DFT results

r2SCAN run on V3W3Mo (P-1, #2) finished: density of states at the Fermi energy including spin-orbit interaction = 0.62 per eV per atom
r2SCAN run on YPtAl4Ge2 (R-3m, #166) finished: density of states at the Fermi energy including spin-orbit interaction = 0.18 per eV per atom
r2SCAN+rVV10 run on Au2Sn2Sb (Cc, #9) finished: density of states at the Fermi energy including spin-orbit interaction = 0.38 per eV per atom
r2SCAN run on Y3ZnSn2 (Pnma) finished: density of states at the Fermi energy including spin-orbit interaction = 0.51 per eV per atom
r2SCAN run on Pd4PtZn5 (P4/mmm, #123) finished: density of states at the Fermi energy including spin-orbit interaction = 0.20 per eV per atom
r2SCAN run on Mg2Ag5Sn2 (Amm2) finished: density of states at the Fermi energy including spin-orbit interaction = 0.32 per eV per atom
r2SCAN+rVV10 run on Rb3Pu2HfTe6 (C2/m) finished: density of states at the Fermi energy including spin-orbit interaction = 0.65 per eV per atom
r2SCAN run on RhIr3 (Pm-3m) finished: density of states at the Fermi energy including spin-orbit interaction = 0.94 per eV per atom, cohesive energy with SOC = 6.13 eV/atom